MgPt2Si2 (space group C2/m), (010) surface, 10.3 Å film
functional: r2SCAN+SOC
density of states within about 0.2 eV of the Fermi level: 0.379 states/eV per atom

NaO3 (space group Imm2), (010)-oriented surface, 10.8 Å thick
functional: DFT-HSE06
density of states within about 0.2 eV of the Fermi level: 0.219 states/eV per atom

CaNiAl (space group Pbcm), (010)-oriented surface, 7.5 Å thick
functional: DFT-HSE06
density of states within about 0.2 eV of the Fermi level: 0.324 states/eV per atom

Nb2VAu (space group P4/mmm), (110)-oriented surface, 4.6 Å thick
functional: DFT-r2SCAN
density of states within about 0.2 eV of the Fermi level: 0.859 states/eV per atom

Y2AgSe (space group Cmcm), (110)-oriented surface, 11.7 Å thick
functional: optPBE-vdW
density of states within about 0.2 eV of the Fermi level: 0.780 states/eV per atom

CaMg2Cu4 (space group I4/mmm)
functional: DFT (LDA)
density of states within about 0.2 eV of the Fermi level: 0.340 states/eV per atom

YMnC2 (space group P63/mmc), (11-20) surface, 6.7 Å film
functional: DFT-HSE06
density of states within about 0.2 eV of the Fermi level: 0.106 states/eV per atom
spin polarisation near the Fermi level: -82.81 %

Zr2Ge (space group I4/mcm), (101)-oriented surface, 4.2 Å thick
functional: DFT-PBEsol
density of states within about 0.2 eV of the Fermi level: 1.172 states/eV per atom

Ba2LaAg6 (space group P6/mmm), (10-10)-oriented surface, 21.6 Å thick
functional: r2SCAN+SOC
remark: doubtful
density of states within about 0.2 eV of the Fermi level: 0.561 states/eV per atom

MgY6Ru5 (space group Immm), (001)-oriented surface, 21.6 Å thick
functional: DFT-r2SCAN
density of states within about 0.2 eV of the Fermi level: 0.704 states/eV per atom

YAuCuSi2 (space group I-4m2), (100)-oriented surface, 10.1 Å thick
functional: r2SCAN+SOC
density of states within about 0.2 eV of the Fermi level: 0.361 states/eV per atom

Ta5W4Ru (space group P4/mmm), (110)-oriented surface, 4.5 Å thick
functional: r2SCAN+SOC
density of states within about 0.2 eV of the Fermi level: 1.223 states/eV per atom

La3RhAu (space group Cmcm), (100)-oriented surface, 8.2 Å thick
functional: DFT-PBEsol
density of states within about 0.2 eV of the Fermi level: 1.130 states/eV per atom

Ir3Ni, (100) film, ca. 8 Å thick, outermost iridium exchanged for beryllium
functional: DFT-r2SCAN
density of states within about 0.2 eV of the Fermi level: 0.777 states/eV per atom

Pd2Al, (001) film, roughly 15 angstroms thick
functional: DFT-PBEsol
remark: doubtful
density of states within about 0.2 eV of the Fermi level: 0.358 states/eV per atom

Ba5Mg4Ga (space group P4/mmm), (101)-oriented surface, 8.1 Å thick
functional: r2SCAN+SOC
remark: doubtful
density of states within about 0.2 eV of the Fermi level: 1.112 states/eV per atom

ScTa2Ru (space group Immm), (010)-oriented surface, 9.0 Å thick
functional: DFT-r2SCAN
density of states within about 0.2 eV of the Fermi level: 0.839 states/eV per atom

Cr (space group Pm-3n)
functional: vdW-DF3-opt2
density of states within about 0.2 eV of the Fermi level: 0.668 states/eV per atom

CaNi2Cu4 (space group I4/mmm), (100) surface, 9.3 Å film
functional: DFT-r2SCAN
density of states within about 0.2 eV of the Fermi level: 0.638 states/eV per atom

HfCu4Zn4 (space group I4/mmm), (110)-oriented surface, 11.9 Å thick
functional: HSE12
density of states within about 0.2 eV of the Fermi level: 0.329 states/eV per atom

FeCo2 (space group C2/m), (110)-oriented surface, 10.2 Å thick
functional: DFT-r2SCAN
density of states within about 0.2 eV of the Fermi level: 0.681 states/eV per atom
largest spin moment on one atom: 3.176 μB

Sn4Bi2P (space group R-3m), (10-11) surface, 7.4 Å film
functional: vdW-DF-cx
remark: doubtful
density of states within about 0.2 eV of the Fermi level: 0.443 states/eV per atom

Co2PdNi6 (space group C2/m), (001)-oriented surface, 14.2 Å thick
functional: DFT-HSE06
density of states within about 0.2 eV of the Fermi level: 0.234 states/eV per atom
spin polarisation near the Fermi level: -5.96 %
largest spin moment on one atom: 2.213 μB

LuIrAl (space group P-62m)
functional: DFT-r2SCAN
density of states within about 0.2 eV of the Fermi level: 0.559 states/eV per atom

TaRuCoGa (space group F-43m), (110)-oriented surface, 4.3 Å thick
functional: DFT-r2SCAN
density of states within about 0.2 eV of the Fermi level: 0.532 states/eV per atom
spin polarisation near the Fermi level: -37.20 %
largest spin moment on one atom: 0.694 μB

Rh2Pt (space group I4/mmm)
functional: r2SCAN+SOC
density of states within about 0.2 eV of the Fermi level: 1.470 states/eV per atom
mean Fermi velocity: 4.200 10⁵ m/s

Ni6In2SnSb (space group P-6m2)
functional: DFT-r2SCAN
density of states within about 0.2 eV of the Fermi level: 0.576 states/eV per atom

FeCo4 (space group I4/m), (100)-oriented surface, 9.4 Å thick
functional: WC
density of states within about 0.2 eV of the Fermi level: 1.270 states/eV per atom
spin polarisation near the Fermi level: -73.31 %
largest spin moment on one atom: 2.866 μB

YScSe2 (space group R3m), (11-20) surface, 3.8 Å film
functional: DFT (LDA)
density of states within about 0.2 eV of the Fermi level: 0.910 states/eV per atom

MoPd12 (space group Im-3), (001)-oriented surface, 3.7 Å thick
functional: DFT-PBEsol
density of states within about 0.2 eV of the Fermi level: 1.601 states/eV per atom

Ba2SrZn, (110) film, about 8 Å thick, with La for the outermost Ba
functional: vdW-DF2
density of states within about 0.2 eV of the Fermi level: 1.478 states/eV per atom

SnSe (space group I4/mmm), (110) surface, 12.1 Å film
functional: DFT-PBEsol
density of states within about 0.2 eV of the Fermi level: 0.130 states/eV per atom